First-principles data

1. W$_4$IrPt$_3$ (No. 42), +1.6% uniaxial strain along [010]: DFT (LDA) density of states within about 0.2 eV of the Fermi level 0.605 states/eV per atom
2. TiSTe (No. 156), +1.2% biaxial strain in the (0001) plane: HSE03 density of states within about 0.2 eV of the Fermi level 0.236 states/eV per atom